vacancy-ordered double perovskite Cs2TeCl6 (Fm-3m), +2% biaxial strain in the (001) plane by DFT-LDA -> effective mass of electrons 0.65 m0
ThGa₂ (P6/mmm, No. 191) by PET-OMat-S (machine-learned potential) -> minimum optical phonon frequency ω_min at the Γ point (imaginary modes negative) 56.94 1/cm
GaNbCGe (P3m1, No. 156) by MACE-MPA-0 (machine-learned potential) -> elastic stiffness coefficient c44 15.94 GPa
PbPTe₃ (P2₁/c, No. 14) by DFT (PBEsol) -> effective mass of electrons 0.32 m0
TaWTe₄ (P-6m2, No. 187) by optB88-vdW (remark: doubtful: it includes the strain energy of another functional's geometry) -> enthalpy of formation -0.17 eV atom⁻¹
In₂GaS₃ (P-3m1, No. 164) by PET-OMAD-S (machine-learned potential) -> elastic stiffness coefficient c44 24.42 GPa, νH 0.329, speed of sound (longitudinal, polycrystalline) 3.898 km/s, isotropic aggregate VS 1.968 km/s, Debye temperature (elastic) 238.6 K
GaGe (F-43m) by DFT-LDA -> mean atomic volume 22.7 A^3/atom
TaAg (Cmmm) by RPBE -> average DOS within approximately ±0.2 eV of the Fermi level 0.708 states/eV per atom, Fermi velocity averaged over the Fermi surface 5.457 10⁵ m/s
quartz (SiO₂) (P3₂21, No. 154), +2.4% (0001) biaxial strain, out-of-plane dimension fixed by PET-OMAD-S+D3(BJ) (machine-learned potential) -> strain energy Es 3.657 meV/atom, average in-plane stress (tensile positive) 1.913 GPa
2H-AlN, shear strain of +1.5% between the [0001] and [1-100] directions by HSE06 hybrid DFT -> theoretical E_gap 5.69 eV [measured: unstrained AlN (wurtzite, P63mc): band gap 6.1 eV (0 K)]
HfReS₂Se₂ (P-6m2, No. 187), -1.2% (0001) biaxial strain by PBE+D3(BJ) -> mean atomic volume 20.1 A^3/atom
zinc-blende AlP, ε_[110] = -0.8%, uniaxial by DFT (PBEsol) -> total (electronic + ionic) dielectric constant 10.5 [measured: unstrained AlP (zincblende, F-43m): static permittivity 9.8]